DFT results

| compound | symmetry | case | observed | functional | remark | result |
|---|---|---|---|---|---|---|
| YHfPt4Al2 | P-6m2 | - | - | DFT-r2SCAN | - | V/N 17.8 Å³ per atom |
| InGaTe2 | R3m | - | - | DFT (LDA) | - | enthalpy of formation -0.31 eV atom⁻¹ |
| Al4SeS3Cl4 | P1 | - | - | MACE-MPA-0+D3(BJ) (machine-learned potential) | - | V/N 25.4 Å³ per atom |
| MgAg6Al | P-6m2 | - | - | DFT (LDA) | doubtful: it includes the strain energy of another functional's geometry | enthalpy of formation -0.13 eV atom⁻¹ |
| Nb2PtSi2 | Immm | - | - | SCAN | - | density of states within about 0.2 eV of the Fermi energy 0.324 states/eV per atom |
| Al6MoWCo4 | I4/mmm | - | - | DFT-r2SCAN | - | ρ_calc 7.423 g cm⁻³; average distance from each atom to its closest neighbor 2.486 Å; a-axis length 3.980 Å; c lattice constant 19.13 Å; average first-shell bond length around the Al site 2.705 Å |
| Ti4PdAu | Cmmm | - | - | DFT-HSE06 | - | enthalpy of formation -0.44 eV atom⁻¹ |
| In7Sn2 | P-31m | +1.6% biaxial strain in the (11-20) plane | - | PET-OMat-S (machine-learned potential) | - | V/N 27.9 Å³ per atom |
| Ba2Ir2CuRhB4 | C222 | - | - | DFT-r2SCAN | - | V/N 17.3 Å³ per atom |
| beryllium telluride | P42/mnm | - | BeTe (F-43m): bulk modulus 66.8 GPa | DFT-PBEsol | - | bulk elastic modulus 55 GPa |
| NbCo3Si4 | R3 | - | - | DFT-HSE06 | without LO-TO splitting | highest phonon wavenumber at q = 0 (without LO–TO splitting) 447 cm^-1 |
| SrNi2Sb2 | P-3m1 | - | - | DFT-HSE06 | - | enthalpy of formation -0.42 eV atom⁻¹ |
| GeSi5C2 | Amm2 | - | - | MACE-MPA-0 (machine-learned potential) | doubtful: it relaxed to a cell whose proportions differ from the given one's by over 8%; without LO-TO splitting | highest phonon wavenumber at q = 0 (without LO–TO splitting) 576 cm^-1 |
| WTlOBr4 | C2/m | - | - | DFT (LDA) | - | enthalpy of formation -1.45 eV atom⁻¹ |
| Li2CaTiO4 | I-42m | - | - | MACE-MPA-0 (machine-learned potential) | - | Voigt–Reuss–Hill shear modulus 25.48 GPa; VRH-averaged elastic modulus E 68.12 GPa; c11 191.1 GPa; c12 45.46 GPa; c13 57.23 GPa; c33 55.09 GPa |
| Zr2RuSi2 | Immm | -0.5% uniaxial strain parallel to [001] | - | DFT-PBEsol | without LO-TO splitting | highest phonon wavenumber at q = 0 (without LO–TO splitting) 444 cm^-1 |